DFT results

| Crystal | Symmetry | Method | Result |
|---|---|---|---|
| barium rhenium carbide (BaRe2C2) | I4/mmm | DFT-r2SCAN | volumetric mass density 9.91 g cm⁻³; cohesive energy Ec 6.23 eV atom⁻¹; total DOS at the Fermi energy 0.817 per eV per atom |
| Ca2HgSn intermetallic | Fm-3m | r²SCAN+rVV10 | volumetric mass density 6.08 g cm⁻³; signed distance to the hull of all other phases (positive above) -51 meV/atom; cohesive energy Ec 2.91 eV atom⁻¹ |